{"formula": "PtNiCu2Al4", "sg": "Pmmm", "case": "-1% biaxial strain in the (001) plane", "xc": "r2SCAN+rVV10", "DOS within ~0.2 eV of E_F [states/eV per atom]": 0.230}
{"formula": "MoCd6", "sg": "Fm-3m, #225", "xc": "PBEsol", "remark": "doubtful", "DOS within ~0.2 eV of E_F [states/eV per atom]": 0.496, "spin polarization ratio near the Fermi energy [%]": -23.33}
{"formula": "InGaNAs", "sg": "P3m1, #156", "case": "+0.8% biaxial strain in the (0001) plane", "xc": "PBEsol", "DOS within ~0.2 eV of E_F [states/eV per atom]": 0.323, "average v_F [10⁵ m/s]": 4.304, "average of the two in-plane principal stresses (tension taken as positive) [GPa]": 0.683}
{"formula": "ZrMoCN", "sg": "P3m1, #156", "xc": "LDA", "DOS within ~0.2 eV of E_F [states/eV per atom]": 0.687, "average v_F [10⁵ m/s]": 3.272}